{"compound": "WRh", "space_group": "Pmma", "method": "HSEsol", "calculated band gap [eV]": 0.00, "lab value": "WRh (phase not stated): band gap = 0 eV (a metal, no gap)"}
{"compound": "K2SnSeTe", "space_group": "#11", "method": "GGA-PBEsol", "calculated band gap [eV]": 0.81}
{"compound": "InSiTe3", "space_group": "#162", "system": "biaxially strained by -0.5% in the (0001) plane", "method": "vdW-DF-C09", "calculated band gap [eV]": 0.44}
{"compound": "GeSb2Se4", "system": "2D sheet", "method": "HSE", "calculated band gap [eV]": 0.41}
{"compound": "PdNi6Co3Sn2", "space_group": "#164", "system": "constrained to the PdNi6Au3Sn2 lattice", "method": "r²SCAN", "calculated band gap [eV]": 0.00}
{"compound": "GeSe2", "space_group": "C2/c", "method": "HSE", "calculated band gap [eV]": 1.00, "lab value": "GeSe2 (amorphous): optical gap = 2.2 eV (optical absorption)"}
{"compound": "TaNi2Si2", "space_group": "I4/mmm", "method": "WC", "calculated band gap [eV]": 0.00}
{"compound": "pyrite-type GeN2", "space_group": "#205", "system": "+1% (001) biaxial strain, out-of-plane dimension fixed", "method": "GW (G0W0 from PBEsol)", "calculated band gap [eV]": 3.46}